Calculated properties

Calculations on neutral V_Sc (site 2 of 2) in tetragonal Sc3Y2N5 in I4/mmm (50-atom host supercell, chemical potentials taken from the elemental phases) with r²SCAN+D3(BJ) (remark: doubtful: it includes the strain energy of another functional's geometry) yield a formation energy of 9.70 eV. Calculations on neutral Ni_Al in B2 NiAl in Pm-3m (32-atom host supercell, Ni-rich regime) with PBEsol yield a formation energy of -0.32 eV.